Computed values

Task: estimate the r2SCAN+rVV10 result for Fm-3m Pd(111) on Cmc21 Si2N2O(100).
Answer: shortest distance across the interface 2.06 Å

Task: estimate the DFT-r2SCAN result for rock-salt MgSe.
Answer: formation enthalpy -1.46 eV per atom
When MgSe (Fm-3m) is measured, the formation enthalpy is -272.3 kJ/mol (rocksalt, 298 K).

Task: estimate the r2SCAN+rVV10 with HSE06 band edges result for rhombohedral RbPrSe2 (0001) on hexagonal BN (0001) (remark: 4f levels left out).
Answer: VBO (film relative to the substrate) 4.36 eV and CBO (film relative to the substrate) 1.35 eV

Task: estimate the r2SCAN+rVV10 result for Pnma Ru2Si(001) on R-3 CaSnO3(01-12), fit 2.
Answer: shortest distance across the interface 1.67 Å and interface dipole (ID) 1.05 eV

Q: What does r2SCAN+rVV10 with HSE06 band edges give for Fd-3m Ge(100) on Fd-3m ZnCr2O4(100)?
A: The VBO (film relative to the substrate) is 2.75 eV and the CBO (film relative to the substrate) is -0.836 eV.

Q: What does r2SCAN+rVV10 with HSE06 band edges give for a cubic Ta (100) contact on tetragonal ZrGeO4 (001) (remark: this method failed a lab check: a barrier's change between two metals on one substrate)?
A: The electron barrier height is 0.658 eV and the hole barrier height is 5.16 eV.

Task: estimate the r2SCAN+rVV10 result for orthorhombic PtO2 (100) deposited on cubic GaAs (110).
Answer: work of separation W_sep 2.06 J m⁻², shortest distance across the interface 1.84 Å and interface dipole (ID) 1.70 eV

Q: What does DFT-r2SCAN give for monoclinic Ti5Te8(20-1) (#12)?
A: The surface energy per unit area is 0.40 J m⁻².

Task: estimate the r2SCAN with hybrid band edges result for TaO2.14N0.24 deposited on GaN (remark: a learned potential made the glass).
Answer: VBO (semiconductor relative to the insulator) 0.538 eV

Task: estimate the HSE06 with spin–orbit coupling result for In0.125Ga0.875P/Al0.125Ga0.875P on GaP(001).
Answer: CBO (second layer relative to the first layer) -0.0212 eV, VBO (first layer relative to the second layer) 0.145 eV, calculated E_g(first layer) 2.11 eV and calculated E_g(second layer) 2.23 eV

Task: estimate the HSE06 with r2SCAN's spin-orbit shift result for 1L-MgBr2/1L-HfS2.
Answer: calculated E_g(bottom layer) 2.01 eV and calculated E_g(top layer) 5.90 eV

Task: estimate the r2SCAN+rVV10 result for rhombohedral MgCN2 (01-12) deposited on tetragonal CaMoO4 (001), lattice match 2.
Answer: work of separation W_sep 0.515 J m⁻², shortest distance across the interface 2.13 Å and interface dipole (ID) 0.0137 eV

Q: What does r2SCAN with HSE06 band edges give for AlGaAs2 (110) contacted by Cr3Si (remark: this method failed a lab check: a barrier's change between two contacts on one III–V crystal; this method failed a lab check: a barrier's change between two nitrides or other such compounds on Si or Ge)?
A: The electron barrier height is 0.615 eV and the hole barrier height is 1.12 eV.

Q: What does r2SCAN+rVV10 give for Pnma YCuS2(001) on Fd-3m Ge(111), fit 2?
A: The work of separation W_sep is 0.852 J m⁻², the shortest distance across the interface is 2.34 Å and the interface dipole (ID) is -0.519 eV.

Q: What does r2SCAN+rVV10 give for cubic Au (100) deposited on trigonal SrMg2Sb2 (10-11), lattice match 4?
A: The shortest distance across the interface is 2.63 Å and the interface dipole (ID) is 1.82 eV.

Q: What does r2SCAN+rVV10 give for cubic CdS (110) deposited on cubic ZrO2 (110)?
A: The work of separation W_sep is 0.695 J m⁻², the shortest distance across the interface is 2.23 Å and the interface dipole (ID) is 1.49 eV.

Q: What does r2SCAN+rVV10 give for Im-3m Ta(100) on P63/mcm Ti5Si3(10-10)?
A: The work of separation W_sep is 4.17 J m⁻², the shortest distance across the interface is 2.38 Å and the work function difference (film minus the substrate) is 0.0958 eV.

Task: estimate the r2SCAN+rVV10 result for cubic Al (100) deposited on cubic NdS (100).
Answer: work of separation W_sep 1.50 J m⁻², shortest distance across the interface 3.34 Å and work function difference (film minus the substrate) 1.97 eV

Task: estimate the r2SCAN+rVV10 with HSE06 band edges result for R-3m CuRhO2(01-12) on Fd-3m C(111).
Answer: VBO (film relative to the substrate) 0.398 eV and CBO (film relative to the substrate) -2.62 eV

Task: estimate the r2SCAN+rVV10 with HSE06 band edges result for an orthorhombic Ta3S2 (010) contact on tetragonal CdZnTe2 (100) [zincblende (110)] (remark: this method failed a lab check: a barrier's change between two metals on one substrate).
Answer: electron barrier height 0.817 eV and hole barrier height 0.713 eV

Task: estimate the r2SCAN+rVV10 result for cubic ZrCoBi (110) deposited on cubic KF (100).
Answer: work of separation W_sep 0.580 J m⁻², shortest distance across the interface 2.12 Å and interface dipole (ID) 3.70 eV

Task: estimate the r2SCAN+rVV10 result for Pm-3m YbPd(110) on F-43m InAs(110) (remark: this method failed a lab check: work of separation).
Answer: work of separation W_sep 1.68 J m⁻²

Q: What does r2SCAN+rVV10 give for Fm-3m TiN(100) on P63/mmc CaIn2P2(0001) (remark: this method failed a lab check: work of separation)?
A: The work of separation W_sep is 1.28 J m⁻².

Task: estimate the r2SCAN+rVV10 result for cubic Si (110) deposited on monoclinic La2Si2O7 (011).
Answer: work of separation W_sep 0.953 J m⁻², shortest distance across the interface 1.71 Å and interface dipole (ID) 2.91 eV

Task: estimate the r2SCAN+rVV10 result for cubic Ta (110) deposited on tetragonal Pb2ZrTiO6 (110) [perovskite (100)] (remark: this method failed a lab check: work of separation).
Answer: work of separation W_sep 2.28 J m⁻²

Q: What does r2SCAN+rVV10 give for orthorhombic GdAlO3 (001) deposited on SiC (110) (F-43m)?
A: The work of separation W_sep is 3.63 J m⁻², the shortest distance across the interface is 1.66 Å and the interface dipole (ID) is -2.23 eV.

Q: What does r2SCAN+rVV10 give for Pmc21 AlInN2(100) [wurtzite (11-20)] on Pnma Sb2Se3(100)?
A: The work of separation W_sep is 0.531 J m⁻², the shortest distance across the interface is 2.17 Å and the interface dipole (ID) is -0.661 eV.

Task: estimate the r2SCAN+rVV10 with HSE06 band edges result for rock salt-structured MgO (001) with a Cu (111) overlayer.
Answer: electron barrier height 3.51 eV

Task: estimate the r2SCAN+rVV10 result for cubic CaF2 (110) deposited on cubic RuSi (110).
Answer: work of separation W_sep 0.630 J m⁻², shortest distance across the interface 1.68 Å and interface dipole (ID) -2.09 eV

Q: What does r2SCAN+rVV10 with HSE06 band edges give for a cubic HfN (100) contact on tetragonal AlGaAs2 (112) [zincblende (110)] (remark: this method failed a lab check: a barrier's change between two metals on one substrate)?
A: The electron barrier height is 1.35 eV and the hole barrier height is 0.400 eV.

Q: What does HSE06 with spin–orbit coupling give for InAs/AlAs0.25Sb0.75 on InAs(001)?
A: The CBO (second layer relative to the first layer) is 1.22 eV, the VBO (first layer relative to the second layer) is -0.107 eV, the calculated E_g(first layer) is 0.300 eV and the calculated E_g(second layer) is 1.41 eV.

Q: What does r2SCAN+rVV10 with HSE06 band edges give for orthorhombic Ag3PSe4 (010) on tetragonal TeO2 (110)?
A: The VBO (film relative to the substrate) is 1.15 eV and the CBO (film relative to the substrate) is -1.65 eV.